When Ca1 Ge1 Mg1 in Pnma is calculated with DFT (r2SCAN), the formation energy is -0.7 eV/atom.
When the (100) surface plane of blue gold (AuIn2) is calculated with r2SCAN+rVV10, the work function is 4.4 eV.
When the (011) surface of Ca2InN in Cmcm is calculated with DFT (r2SCAN), the surface energy is 0.8 J/m2.
When I2 K2 O1 Rb2 in I4/mmm is calculated with r2SCAN+rVV10, the shear modulus is 7 GPa and the Young's modulus is 19 GPa.
When Bi2TiO5 in Cmc21 is calculated with r2SCAN+rVV10, the magnetic moment is 0.0 μB/atom.
We ran DFT (r2SCAN) on the (201) surface plane of Cu1 Ho5 S4 in C2/m and found that its surface energy is 1.0 J/m2.
We ran DD-RSH-CAM with spin-orbit coupling on ordered Ga0.25Al0.75N in Pm and found that its calculated excess of the least direct gap over the band gap by DD-RSH-CAM is 0.00 eV.
When the (211) surface of Au in Im-3m is calculated with BEEF-vdW, on RPBE's structures, the adsorption energy of H by BEEF-vdW is 0.57 eV, the adsorption energy of OOH by BEEF-vdW is 4.12 eV and the adsorption energy of H less that of OOH by BEEF-vdW is -3.55 eV.
We ran r2SCAN+U on Ag1 Cu1 O4 V1 in Pnma and found that its formation energy is -1.5 eV/atom.
We ran r2SCAN+rVV10 on CuAu-ordered In0.5Ga0.5Sb and found that its density is 5.64 g/cm³, its energy above competing phases is 17 meV/atom and its cohesive energy is 3.00 eV/atom.
We ran DFT (r2SCAN) on Fe53 Rh1 in R32 and found that its magnetic moment is 2.7 μB/atom.
We ran DFT (r2SCAN) on MoSi2-type Ti2Pd in I4/mmm and found that its density is 7.03 g/cm³, its energy above competing phases is -31 meV/atom, its cohesive energy is 4.94 eV/atom and its states at Fermi level is 0.58 per eV per atom.